Computed values

[ωB97X-D3(BJ)] post-reaction complex for the gas-phase ligand metathesis MoO2F2 + AlI3 → MoO2FI + AlFI2, singlet state: S_rel (298 K, 1 bar, separated reactants as zero) = -173.4 J/(mol K), bond length d_O–Al of the additional bond between the two reacting species = 1.88 Å, bond order (Mayer) of the additional O···Al bonding interaction between the reactants = 0.64, total Hirshfeld charge of the reactant 1 fragment = -0.07 e
[r²SCAN+rVV10] bare TiN(100), bis(cyclopentadienyl)ruthenium adsorbed on a full inhibitor layer of 3-hexyne (bound by hexyne → C6H9* + ½ H2; 2.8 per nm²), 1.78 nm² cell (remark: not checked against measurements; its electronic state is in doubt): molecular E_ads, negative for exothermic adsorption = -0.67 eV
[r²SCAN+rVV10] polar orthorhombic (Pca21) HfO2 with Yb on 6.25% of the cation sites and compensating vacancies on 1.56% of the O sites, cell relaxed to zero stress, single Hf30Yb2O63 SQS, lowest-energy polarization inversion path found with no imposed uniformity, 32 f.u. (remark: 4f levels left out): V‡ per cation site = 33.13 Å³, calculated band-gap energy (at the transition state) = 3.8 eV
[rev-vdW-DF2] single manganese atom substituted into the aluminum lattice 4.7 Å beneath the (111) face (remark: this method missed its lab check on pure metals): substitutional defect formation energy E_f (μ_Mn from the isolated atom, μ_Al from the elemental solid) = -4.28 eV
[r2SCAN] diamond cubic Si, As_{Si}-O_{i} pair, charge +1, Cs symmetry, atom: the defect's O, with 2 Si as neighbours: ωE (stiffest axis, all other atoms clamped) = 1029 cm⁻¹, Einstein wavenumber along the intermediate principal axis (all other atoms fixed) = 206 cm⁻¹, Einstein wavenumber along the softest principal axis (all other atoms fixed) = 137 cm⁻¹
[r²SCAN+rVV10] clean Si(001)-2×1, reaction S (adatom) + Si (top layer) → S (top layer) + Si (adatom) (an adatom's exchange into the top layer), 2.36 nm² cell (remark: a bare dimer is flat rather than buckled in some state): difference in zero-point energy between products and reactants (products minus reactants) = -0.04 eV
[r2SCAN] β-Ga2O3 (C2/m) containing Zr_Ga defects at 6.3×10²⁰ cm⁻³ (1.67% of all Ga sites), periodic array of neutral dopants, site beside 6 O, at the undoped r2SCAN lattice (remark: the same calculation in HSE06 missed its lab check): SOC-induced change in the optical effective mass (undoped host, rigid-band approximation, same electron concentration) = 0.0 %
[rev-vdW-DF2] the reaction CHCHCHCHCH* → CHCHCH* + C2H2* on Cu(111): TS bond distance of the cleaving C–C bond = 2.19 Å, abs(ν_imag) at the TS, rigid slab = 220 cm⁻¹, net atomic Bader charges summed over the adsorbate in the transition state = -1.17 e, zero-point energy correction to the forward activation energy = -0.07 eV
[r²SCAN + spin-orbit coupling + Boltzmann transport with a constant relaxation time] Zr2Cd (space group I4/mmm), structure optimized with r2SCAN (remark: the same calculation in r2SCAN missed its lab check on Hall coefficients for a constant mean free path; a component's sign depends on the scattering that is assumed): 295 K ordinary Hall coeff. (low field, B along a, − for electrons, + for holes) = 6.78 ×10⁻¹⁰ m³/C, normal Hall coefficient at 295 K in a weak magnetic field parallel to c (negative for n-type conduction) = -0.876 ×10⁻¹⁰ m³/C, orientation-averaged normal Hall coefficient at 295 K (low field, negative for n-type conduction) = 4.23 ×10⁻¹⁰ m³/C
[r²SCAN on r²SCAN+rVV10 geometries] fluorinated monoclinic HfO2(-111) surface (18.3 F/nm²), surface Hf atom (bonded to 4 F and 4 O; 2.2 Å below the adsorbate-free surface's top heavy atom; one of 2 alike) beside reacted HfI4 (split into HfI3 (on F) and I (on Hf)), adsorbate coverage of 0.76 per nm² (remark: the surface is metastable, as it has a lower form; other products may be lower): Hf Bader charge (ground state) = 2.74 e, initial-state Hf 4f7/2 CLS range over like atoms (max − min) = 0.19 eV
[HSE06 on r²SCAN geometries] amorphous In-Zn-O with In:Zn = 1:3, Zn atom (bonded to 3 O; to 4 O without the defect; 2.44 Å from the defect) at an O vacancy (charge 0; the missing O was bonded to 1 In and 3 Zn; nearest metals Zn at 1.7 Å, Zn at 1.8 Å, In at 2.0 Å, Zn at 2.4 Å and In at 3.3 Å) (remark: such values missed their lab check; a learned potential made the glass): ⁶⁷Zn quadrupole coupling C_Q (eQV_zz/h) = 47.3 MHz
[optB88-vdW//rev-vdW-DF2] reaction Mo(N(CH3)2)(NH)* + H* → Mo(NH)* + HN(CH3)2* on Mo/N-terminated β-Mo2N(001) (remark: this method puts whole depositions too far uphill; the program warned about an electronic state): ΔE_rxn (species adsorbed separately) = 1.16 eV